{"formula": "YIrPtSi", "sg": "Cmcm", "xc": "r²SCAN", "net magnetic moment [μB/atom]": 0.00}
{"formula": "CsRbZrF6", "sg": "P63mc", "xc": "r²SCAN", "density [g/cm³]": 4.04, "energy above competing phases [meV/atom]": 22, "cohesive energy [eV/atom]": 5.04}
{"formula": "CsHg2AlF6", "sg": "P42/mmc", "xc": "r²SCAN", "formation energy [eV/atom]": -2.70}
{"formula": "Tl2PdF6", "sg": "Fm-3m", "xc": "r²SCAN", "net magnetic moment [μB/atom]": 0.00}
{"formula": "RuOs2B2", "sg": "I4/mmm", "xc": "r²SCAN", "density [g/cm³]": 14.39, "energy above competing phases [meV/atom]": 618, "cohesive energy [eV/atom]": 6.61, "states at Fermi level [per eV per atom]": 0.70}
{"formula": "NiSiS", "sg": "Pca21", "xc": "r2SCAN+rVV10", "formation energy [eV/atom]": -0.50}
{"formula": "FeRhSi", "sg": "P-3m1", "xc": "r2SCAN+rVV10", "theoretical band gap [eV]": 0.00}
{"formula": "AgCu(NO2)2", "sg": "C2/m", "xc": "r²SCAN", "volume [Å³/atom]": 12.4}
{"formula": "Li3Co2Fe2O8", "sg": "C2/m", "case": "element: Fe", "xc": "PBEsol+U+V (U and V by linear response)", "largest moment of an atom by PBEsol+U+V [μB]": 3.91}
{"formula": "TmMn6Ge6", "sg": "P6/mmm", "xc": "r²SCAN", "formation energy [eV/atom]": -0.30}
{"formula": "manganese(I) fluoride", "sg": "R-3m", "xc": "r2SCAN+U", "theoretical least direct gap [eV]": 2.03}
{"formula": "ScU3O6(OH)6", "sg": "R-3", "xc": "r2SCAN+U", "shear modulus [GPa]": 44, "Young's modulus [GPa]": 105}
{"formula": "Y2CoRu3", "sg": "R-3m", "xc": "r²SCAN", "net magnetic moment [μB/atom]": 0.14}
{"formula": "WIr", "sg": "Pnma", "xc": "PBE", "formation energy [eV/atom]": -0.23}
{"formula": "Cr3IrN", "sg": "Pm-3m", "xc": "r²SCAN", "volume [Å³/atom]": 11.7}
{"formula": "LuSc3(BO3)4", "sg": "R32", "xc": "r²SCAN", "theoretical band gap [eV]": 5.21}
{"formula": "Ga2CrSe4", "sg": "I-4", "xc": "PBE", "formation energy [eV/atom]": -0.44}
{"formula": "chromic sulfide", "sg": "R-3c", "xc": "HSE06", "net magnetic moment [μB/atom]": 1.20}
{"formula": "La3Fe5O12", "sg": "R3", "xc": "r²SCAN", "density [g/cm³]": 6.32, "energy above competing phases [meV/atom]": 73, "cohesive energy [eV/atom]": 5.90}
{"formula": "Na2TcCl6", "sg": "R-3", "xc": "r2SCAN+rVV10", "net magnetic moment [μB/atom]": 0.00}
{"formula": "GdRh3C", "sg": "Pm-3m", "xc": "r²SCAN", "density [g/cm³]": 10.98, "cohesive energy [eV/atom]": 6.09, "states at Fermi level [per eV per atom]": 0.11}
{"formula": "SmTiO3", "sg": "Pnma", "xc": "r2SCAN fit to orders", "magnon bandwidth by the fit to orders [meV]": 154, "Curie-Weiss temperature by the fit to orders [K]": 156, "spin-wave stiffness by the fit to orders [meV Å²]": 205}
{"formula": "CuAl", "sg": "P63/mmc", "xc": "r²SCAN", "formation energy [eV/atom]": 0.18, "observed": "CuAl (C2/m): formation enthalpy -9.8 kcal/mol (298 K)"}
{"formula": "ThPbBi", "sg": "P4/nmm", "xc": "r2SCAN+rVV10", "theoretical band gap [eV]": 0.00}